According to a mean-field microkinetic model on RPBE//rev-vdW-DF2 (worse than guessing on published processes), thermal ALD of RuAl on Al-terminated RuAl(100) from RuCl4, then Al(N(CH3)2)3, then H2 (doses: 10 Pa for 2 s then 100 Pa for 10 s then 100 Pa for 10 s, with 5 s purges) (remark: this model missed its lab check; growth from the precursor alone may be false; no growth of RuAl, with solid C favoured; that may be false, as this functional puts deposition too far uphill) has a net Al loading per cycle at T = 100 °C of 0.00 atoms/nm² and a net Ru loading per cycle at T = 100 °C of 0.00 atoms/nm². According to a mean-field microkinetic model on optB88-vdW//rev-vdW-DF2 (worse than guessing on published processes), the thermal ALD cycle IrCl(CO)3 → purge → AlH(CH3)2 → purge for IrAl on the Al/Ir-terminated (110) surface of IrAl (doses: 10 Pa for 2 s then 100 Pa for 10 s, with 5 s purges) (remark: this model missed its lab check; growth from the precursor alone may be false; the model has no sink for the precursor's carbon, so any that stays limits growth; saturation is unsure, as dense layers rebuild the surface; self-limited growth, off the film's composition, with solid C favoured) has a net Al loading per cycle at T = 200 °C of 0.28 atoms/nm², a net Ir loading per cycle at T = 200 °C of 22 atoms/nm², a net Al loading per cycle at T = 300 °C of 0.66 atoms/nm² and a net Ir loading per cycle at T = 300 °C of 20 atoms/nm². At the a mean-field microkinetic model on optB88-vdW//rev-vdW-DF2 (worse than guessing on published processes) level, thermally activated (plasma-free) ALD of Al3Sc on Al3Sc(111) exposing both Al and Sc, exposures in the order ScCl3, Al(CH3)3, H2 (doses: 10 Pa for 2 s then 100 Pa for 10 s then 100 Pa for 10 s, with 5 s purges) (remark: this model missed its lab check; saturation is unsure, as dense layers rebuild the surface; no growth of Al3Sc, with solid Al4C3 favoured; that may be false, as this functional puts deposition too far uphill; not yet steady) shows a net Al loading per cycle at T = 100 °C of 0.47 atoms/nm² and a net Sc loading per cycle at T = 100 °C of 0.00 atoms/nm². According to a mean-field microkinetic model on r2SCAN+rVV10//rev-vdW-DF2 (worse than guessing on published processes), thermal ALD of RhAl on Al/Rh-terminated RhAl(110) from Rh(acac)(CO)2, then Al(C2H5)3 (doses: 10 Pa for 2 s then 100 Pa for 10 s, with 5 s purges, acac: acetylacetonate) (remark: this model missed its lab check; the model has no sink for the precursor's carbon, so any that stays limits growth; saturation is unsure, as dense layers rebuild the surface; no growth of RhAl, with solid Al2O3 favoured; that may be false, as this functional puts deposition too far uphill; not yet steady) has a net Al loading per cycle at T = 200 °C of 0.011 atoms/nm² and a net Rh loading per cycle at T = 200 °C of 0.00 atoms/nm².